Calculated properties

crystal  space group  system  method  remark  result
RbAg2YCl6  R-3  at the lattice parameters of KAg2YCl6  HSE06  -  theoretical electronic band gap 4.73 eV
CaZnAsF  P4/nmm  -  r2SCAN+rVV10  -  electron effective mass m* 0.24 m0
Ta3NbHf2C6  P3m1  -  r2SCAN  -  intrinsic resistivity at 300 K 26.9 μΩ cm
WMoS3Se  P3m1  at 2 GPa  GFN1-xTB (tight binding)  doubtful: it relaxed to a cell whose proportions differ from the given one's by over 8%  V/N 17.2 Å3/atom
VNb2  Cmmm  -  PET-MAD-S 1.6 (machine-learned potential)  without LO-TO splitting  highest optical phonon frequency at Γ 228 cm⁻¹
AuGeAs  C2  -  SevenNet-l3i5 (machine-learned potential)  -  highest Gamma-point phonon wavenumber of the calculated cell 238.3 cm⁻¹
Nb2AsP  R3m  -  LDA  -  DOS within ~0.2 eV of E_F 0.801 states/eV per atom; average Fermi velocity 4.440 10⁵ m/s
TlPO4  I-4  -  SevenNet-0 (machine-learned potential)  doubtful: it relaxed to a cell whose proportions differ from the given one's by over 8%; without LO-TO splitting  highest optical phonon frequency at Γ 881 cm⁻¹
MgZn2O3  Immm  -  PBEsol  -  heat of formation -1.87 eV per atom
BaMgBiH  P4/nmm  -  r2SCAN  -  lowest ω_opt(Γ) (< 0 if imaginary) 56.50 cm⁻¹
Ba2La2Cu2S4TeSe  Amm2  -  HSE06  -  highest Gamma-point phonon wavenumber of the calculated cell 262.8 cm⁻¹
Y2MoAl3  R-3m  on the lattice of Sc2MoAl3  PBEsol  -  intrinsic resistivity at 300 K 47.9 μΩ cm
InGaAl2N4  I-42m  +2.4% biaxial strain in the (001) plane, other dimensions held  evGW0@r2SCAN  -  theoretical electronic band gap 3.04 eV
LaSn2  I41/amd  -  r2SCAN+rVV10  -  DOS within ~0.2 eV of E_F 0.455 states/eV per atom
BaLaPt2Bi2  P-3m1  -  PBEsol  -  heat of formation -0.84 eV per atom
Ba2ZnAgN  P4/mmm  -  SevenNet-0 (machine-learned potential)  without LO-TO splitting  highest optical phonon frequency at Γ 561 cm⁻¹
K2Sb2STe2Se  P1  -  PBEsol  -  theoretical smallest direct gap 0.887 eV
RbScSnBr6  P312  -  r2SCAN+SOC  -  theoretical smallest direct gap 2.799 eV
WMo2Se2Te4  P3m1  biaxial ε_∥ = +1%, (0001) plane  SCAN+rVV10  -  mean biaxial stress (tension positive) 1.687 GPa
Pt6GaSb  Fm-3m  -  SG4  -  lowest ω_opt(Γ) (< 0 if imaginary) -50.79 cm⁻¹
YIn2Te2S2  Cm  -  BEEF-vdW  doubtful: it includes the strain energy of another functional's geometry  heat of formation -0.82 eV per atom
PbSn2ZnS4  Cm  -  PBEsol  -  electron effective mass m* 0.29 m0
RbMg4Sb3  P4/mmm  -  HSE06  -  theoretical smallest direct gap 1.571 eV; harmonic mean of the directional hole effective masses 0.537 m0
V5Al  Cmmm  at a pressure of 10 GPa  HISS  -  DOS within ~0.2 eV of E_F 0.505 states/eV per atom